With HSE, we obtain for GaAsO$_{4}$ (Pna2$_{1}$, no. 33) a calculated smallest direct gap of 5.70 eV and a calculated band gap with SOC of 5.63 eV.